r2SCAN+U shifted to the HSE06 gap run on Rb2NiPt2O6 in C2/m finished: n(589 nm, E ⊥ ab) = 2.00, refractive index along the a axis at 589 nm = 2.33, refractive index for 589 nm light polarised parallel to the b-axis = 2.33
r2SCAN+rVV10 run on Ba3Au4Sb4 in Immm finished: DOS(EF) = 0.30 per eV per atom
DFT (r2SCAN) run on MnPt9Ga2 in P4/mmm (remark: metallic, and in good metals electrons carry most of the heat) finished: bulk-to-shear modulus ratio = 3.09, vl = 4.31 km/s, speed of sound (transverse waves) = 2.05 km/s, average sound speed v_avg = 2.31 km/s, Debye temperature = 279 K, amorphous limit of the lattice thermal conductivity = 0.77 W/(m K)
r2SCAN+U run on BaLa4Cr4TiO15 in C2/c finished: average QTAIM charge of Ba = 1.55 e, average QTAIM charge of La = 2.15 e, average QTAIM charge of Cr = 1.86 e, average QTAIM charge of Ti = 2.35 e, average QTAIM charge of O = -1.33 e